First-principles data

Task: estimate the SCAN result for cobaltous oxide (space group I-4m2).
Answer: largest spin moment on one atom 2.482 μB
As measured, CoO (NaCl type, Fm-3m) has an ordered moment of 3.8 μB (for Co, extrapolated to 0 K).